{"compound": "OsSbTe", "space_group": "P21/c", "system": "temperature: 300, bands: hse06, carriers: electrons, doping: 19", "method": "strained cells' stresses (r²SCAN+rVV10)", "P-wave modulus (AMSET input) [GPa]": 260}
{"compound": "MgMnTe2", "space_group": "P-4m2", "system": "temperature: 300", "method": "DFT-HSE06", "τ_4ph⁻¹/τ_tot⁻¹ for heat-carrying phonons at room temperature (HSE06, Boltzmann equation) [%]": 24.8, "MFP below which phonons contribute 50% of κ_lat at room temperature (HSE06, BTE) [nm]": 259.3}
{"compound": "Ti₃GeO₈", "space_group": "P2/m", "system": "temperature: 300, grain: 20", "method": "Boltzmann equation in PET-MAD, on a structure that the potential relaxed and DFT didn't", "average fractional linewidth Γ/ω at room temperature from the phonon BTE with an ML potential [%]": 10.38}
{"compound": "chalcopyrite CuBSe₂", "method": "AMSET without the carriers' screening of phonons (r²SCAN's bands fitted to HSE06's, with spin-orbit coupling)", "p-type carrier mobility at 600 K computed with AMSET [cm2/V·s]": 99, "(S²σ)_max for hole doping (AMSET, T = 600 K) [μW/(cm K²)]": 25.0, "AMSET thermopower at 600 K for 10¹⁹ cm⁻³ hole doping [μV/K]": 355, "peak p-type ZT at 600 K with an assumed lattice thermal conductivity": 0.66, "AMSET hole mobility along the second-best axis at 600 K [cm2/V·s]": 92, "polar optical phonon scattering rate of holes in the pure crystal at 600 K [per ps]": 27.9}
{"compound": "CsInI₂", "space_group": "R-3m", "method": "r²SCAN+rVV10", "heat of formation [eV/atom]": -1.09}
{"compound": "CuAl5Te8", "space_group": "P-42m", "method": "r²SCAN+rVV10", "mass per unit volume [g/cm^3]": 4.79, "formation energy with respect to competing phases [meV per atom]": 7, "atomisation energy per atom [eV/atom]": 3.53}
{"compound": "Ba2YGaTe5", "space_group": "Cmc21", "method": "DFT-r2SCAN", "κ_ph,a (300 K, r2SCAN BTE) [W m-1 K-1]": 2.24, "lattice thermal conductivity along the b axis at room temperature (BTE, r2SCAN) [W m-1 K-1]": 0.51, "κ_ph ∥ c (300 K, BTE, r2SCAN) [W m-1 K-1]": 0.76, "κ-weighted median phonon MFP (r2SCAN, BTE, 300 K) [nm]": 19.7, "isotope-pure κ_ph at room temperature, averaged over directions (BTE, r2SCAN) [W m-1 K-1]": 1.18, "four-phonon scattering rate of heat-carrying phonons normalized to their total rate at room temperature (Boltzmann equation, r2SCAN functional) [%]": 8.5}
{"compound": "HfFeAl", "space_group": "Cmcm", "system": "j: 1.2, double counting: fixed, bands: r2scan, kelvin: 600", "method": "r²SCAN+DMFT at 600 K with J = 1.2 eV and a fixed double counting", "change in resistivity ρ on lowering the assumed scattering rate from Γ to Γ/10 [%]": 12, "DMFT-calculated S²/ρ in the PM phase at 600 K [μW/(cm K²)]": 0.0, "electronic thermal conductivity κ_e in the paramagnetic state at 600 K from DMFT [W m-1 K-1]": 11.5}
{"compound": "antiperovskite Ce₃AlN", "method": "DFT-r2SCAN", "volume per atom [Å³ per atom]": 24.0}
{"compound": "TmCu₄Ag (1 0 0) surface", "space_group": "F-43m", "method": "DFT-r2SCAN", "surface energy γ [J/m²]": 1.60}
{"compound": "YMg₂ Laves phase", "method": "DFT-r2SCAN", "electrical resistivity of a square nanowire 8 nm wide at room temperature (r2SCAN, with any SOC correction) [micro-ohm cm]": 55.9, "Drude momentum relaxation time of electrons at room temperature in r2SCAN, with any spin-orbit coupling correction included [fs]": 10.8, "Ziman resistivity ρ_e-ph at T = 77 K (r²SCAN plus SOC correction, if any) [micro-ohm cm]": 7.47, "unscreened plasma frequency (r2SCAN, spin-orbit corrected where applicable) [eV]": 3.30, "phonon-limited TCR at room temperature (r2SCAN, including any SOC correction) [% per K]": 0.355, "maximum-to-minimum directional resistivity ratio from r2SCAN with any spin-orbit coupling correction": 1.25}
{"compound": "Ba3HgTl", "space_group": "Cmcm", "method": "r²SCAN+rVV10", "G [GPa]": 10, "elastic modulus [GPa]": 26}
{"compound": "Hf₃C₂O", "space_group": "C2/m", "method": "DFT-r2SCAN", "incompressibility [GPa]": 233}
{"compound": "CdSb₂O₆", "space_group": "P-31m", "method": "DFT-r2SCAN", "heat of formation [eV/atom]": -1.54}
{"compound": "aluminum monoselenide", "space_group": "P6₃/mmc", "system": "temperature: 600, carriers: electrons, doping: 19", "method": "DFT-r2SCAN", "AMSET-calculated n-type mobility at 600 K along the axis with the second-highest mobility [cm2/V·s]": 41, "ratio of POP to total scattering rate for electrons in the pristine crystal at T = 600 K [%]": 86, "intrinsic electron–polar-phonon scattering rate at 600 K [per ps]": 78.3, "electron mobility at n = 10¹⁹ cm⁻³ and 600 K (AMSET) [cm2/V·s]": 29, "electrical conductivity at an electron concentration of 10¹⁹ cm⁻³ and 600 K (AMSET) [S/cm]": 46, "AMSET power factor at 600 K and optimal electron doping along the most favourable axis [μW/(cm K²)]": 23.1}
{"compound": "HfCr₂", "space_group": "Fd-3m", "method": "DFT-r2SCAN", "heat of formation [eV/atom]": 0.09}
{"compound": "TiTa₆Nb₂", "space_group": "P-3m1", "method": "DFT-r2SCAN", "mass per unit volume [g/cm^3]": 13.59, "formation energy with respect to competing phases [meV per atom]": 24, "atomisation energy per atom [eV/atom]": 7.24, "DOS at E_F [per eV per atom]": 1.26}
{"compound": "vanadium aluminum carbide MAX phase", "method": "DFT-r2SCAN", "electrical resistivity of a square nanowire 8 nm wide at room temperature (r2SCAN, with any SOC correction) [micro-ohm cm]": 22.0, "Drude momentum relaxation time of electrons at room temperature in r2SCAN, with any spin-orbit coupling correction included [fs]": 15.6, "Ziman resistivity ρ_e-ph at T = 77 K (r²SCAN plus SOC correction, if any) [micro-ohm cm]": 1.08, "unscreened plasma frequency (r2SCAN, spin-orbit corrected where applicable) [eV]": 4.11, "phonon-limited TCR at room temperature (r2SCAN, including any SOC correction) [% per K]": 0.458, "maximum-to-minimum directional resistivity ratio from r2SCAN with any spin-orbit coupling correction": 4.44}
{"compound": "Hf₂MnCo₅B₂", "space_group": "P4/mbm", "method": "DFT-r2SCAN", "volume per atom [Å³ per atom]": 11.3}
{"compound": "BiSc₂O₂", "space_group": "I4/mmm", "method": "DFT-PBEsol", "electron-phonon resistivity at room temperature along the direction of highest conductivity [micro-ohm cm]": 23.41, "resistivity anisotropy ρ_max/ρ_min": 171.78, "electron-phonon resistivity at 77 K in the Ziman approximation [micro-ohm cm]": 8.49, "temperature coefficient of the phonon-limited resistivity at room temperature [% per K]": 0.338, "Drude relaxation time at room temperature [fs]": 5.6, "ħω_p (PBEsol) [eV]": 4.99}
{"compound": "NbV₃O₈", "space_group": "Amm2", "method": "r²SCAN+U", "maximum on-site magnetic moment [μB]": 1.43, "magnetisation μ_0M [T]": 0.37, "energy of the lowest non-ferromagnetic order relative to the ferromagnetic state [meV per magnetic atom]": 7}
{"compound": "Th₂CN", "space_group": "R-3m", "method": "DFT (LDA)", "incompressibility [GPa]": 169}
{"compound": "LuFe₄Al₈", "space_group": "I4/mmm", "method": "DFT-r2SCAN", "mass per unit volume [g/cm^3]": 5.46, "formation energy with respect to competing phases [meV per atom]": -30, "atomisation energy per atom [eV/atom]": 4.35, "DOS at E_F [per eV per atom]": 0.45}
{"compound": "Rb2PaF7", "space_group": "C2/c", "method": "DFT-r2SCAN", "incompressibility [GPa]": 39}